First-principles data

formula	symmetry	case	functional	remark	result
(010)-oriented orthorhombic PbSnS2 surface	Amm2	10.2 Å thin film	rVV10	-	CBM depth below vacuum 4.12 eV
(100)-oriented tetragonal La2Ni2In surface	P4/mbm	11.3 Å thin film	PET-OMat-S (machine-learned potential)	-	surface energy per unit area 0.95 J m⁻²
orthorhombic HfSn3O8	Pmmm	v_Sn⁰ center (site 3 of 3), supercell of 24 atoms	DFT (LDA)	-	calculated largest spacing between adjacent energy levels near the Fermi level 1.508 eV; calculated E_gap (HOMO-LUMO) 0.000 eV
CsYHgS3	Cmcm	-	vdW-DF-cx	-	volume 27.5 Å^3/atom
Sn3Se4S2	P-1	-	DFT-HSE06	-	calculated energy band gap 1.25 eV
(100)-oriented orthorhombic ordered In0.8Ga0.2Sb surface	Imm2	4.6 Å thin film	WC	doubtful: it includes the strain energy of another functional's geometry	surface energy per unit area 0.41 J m⁻²
trigonal Ge2Si	P3m1	Si_i⁰ center, supercell size: 36 atoms, chemical potential limit: Si-rich	SCAN	doubtful: it includes the strain energy of another functional's geometry	E_f 3.72 eV
(110)-oriented tetragonal ordered Zr0.5Ti0.5N surface	P4/mmm	4.4 Å thin film	DFT-PBEsol	-	surface energy per unit area 1.52 J m⁻²